Calculated properties

La2Pd5Zn12 [R-3m] was studied in r2SCAN, where its mean atoms-in-molecules (AIM) charge on La equals 1.50 e, its mean atoms-in-molecules (AIM) charge on Pd equals -0.60 e and its mean atoms-in-molecules (AIM) charge on Zn equals 0.00 e.

Cs3HgCl5 [I4/mcm] was studied in r2SCAN+rVV10, where its mean atoms-in-molecules (AIM) charge on Cs equals 0.87 e, its mean atoms-in-molecules (AIM) charge on Hg equals 0.85 e and its mean atoms-in-molecules (AIM) charge on Cl equals -0.69 e.

V3Sb4 [C2/m] was studied in r2SCAN, where its mean atoms-in-molecules (AIM) charge on V equals 0.77 e and its mean atoms-in-molecules (AIM) charge on Sb equals -0.58 e.

Within r2SCAN+rVV10, NHS7 [Pnma] is found to have a mean atoms-in-molecules (AIM) charge on N of -1.39 e, a mean atoms-in-molecules (AIM) charge on H of 0.45 e and a mean atoms-in-molecules (AIM) charge on S of 0.13 e.

Hf2Ni2InBi [I-42d] was studied in r2SCAN, where its mean atoms-in-molecules (AIM) charge on Hf equals 1.56 e, its mean atoms-in-molecules (AIM) charge on Ni equals -1.16 e, its mean atoms-in-molecules (AIM) charge on In equals -0.27 e and its mean atoms-in-molecules (AIM) charge on Bi equals -0.54 e.

CoZn3 [I4/mmm] was studied in r2SCAN, where its mean atoms-in-molecules (AIM) charge on Co equals -0.15 e and its mean atoms-in-molecules (AIM) charge on Zn equals 0.05 e.

BaPdAl3 [I4mm] was studied in r2SCAN, where its mean atoms-in-molecules (AIM) charge on Ba equals 1.18 e, its mean atoms-in-molecules (AIM) charge on Pd equals -2.19 e and its mean atoms-in-molecules (AIM) charge on Al equals 0.34 e.

Within r2SCAN, Y2RhPd [Fm-3m] is found to have a mean atoms-in-molecules (AIM) charge on Y of 1.63 e, a mean atoms-in-molecules (AIM) charge on Rh of -1.77 e and a mean atoms-in-molecules (AIM) charge on Pd of -1.49 e.

TiIrSn [Pnma] was studied in r2SCAN, where its mean atoms-in-molecules (AIM) charge on Ti equals 1.38 e, its mean atoms-in-molecules (AIM) charge on Ir equals -1.40 e and its mean atoms-in-molecules (AIM) charge on Sn equals 0.01 e.

Within r2SCAN, HfSn(PO4)2 [C2/m] is found to have a mean atoms-in-molecules (AIM) charge on Hf of 2.83 e, a mean atoms-in-molecules (AIM) charge on Sn of 1.61 e, a mean atoms-in-molecules (AIM) charge on P of 3.89 e and a mean atoms-in-molecules (AIM) charge on O of -1.53 e.

Hf2TiNiCu2Al3 [Amm2] was studied in r2SCAN, where its mean atoms-in-molecules (AIM) charge on Hf equals 1.48 e, its mean atoms-in-molecules (AIM) charge on Ti equals 1.36 e, its mean atoms-in-molecules (AIM) charge on Ni equals -3.16 e, its mean atoms-in-molecules (AIM) charge on Cu equals -2.37 e and its mean atoms-in-molecules (AIM) charge on Al equals 1.19 e.

Within r2SCAN, Mg3RhAl3Si2 [P-62m] is found to have a mean atoms-in-molecules (AIM) charge on Mg of 1.61 e, a mean atoms-in-molecules (AIM) charge on Rh of -3.88 e, a mean atoms-in-molecules (AIM) charge on Al of 1.50 e and a mean atoms-in-molecules (AIM) charge on Si of -2.73 e.

C24H12Cl4N4O2S8 [P-1] was studied in r2SCAN+rVV10, where its mean atoms-in-molecules (AIM) charge on C equals 0.15 e, its mean atoms-in-molecules (AIM) charge on H equals 0.21 e, its mean atoms-in-molecules (AIM) charge on O equals -1.22 e, its mean atoms-in-molecules (AIM) charge on N equals -1.30 e, its mean atoms-in-molecules (AIM) charge on S equals 0.31 e and its mean atoms-in-molecules (AIM) charge on Cl equals -0.23 e.

Within r2SCAN, CeCuGe [P63/mmc] is found to have a mean atoms-in-molecules (AIM) charge on Ce of 1.54 e, a mean atoms-in-molecules (AIM) charge on Cu of -0.40 e and a mean atoms-in-molecules (AIM) charge on Ge of -1.14 e.

VMnGe [Pnma] was studied in r2SCAN, where its mean atoms-in-molecules (AIM) charge on V equals 0.95 e, its mean atoms-in-molecules (AIM) charge on Mn equals 0.28 e and its mean atoms-in-molecules (AIM) charge on Ge equals -1.23 e.

Mn13Cr3O32 [C2/m] was studied in r2SCAN+U, where its mean atoms-in-molecules (AIM) charge on Mn equals 1.99 e, its mean atoms-in-molecules (AIM) charge on Cr equals 2.06 e and its mean atoms-in-molecules (AIM) charge on O equals -1.00 e.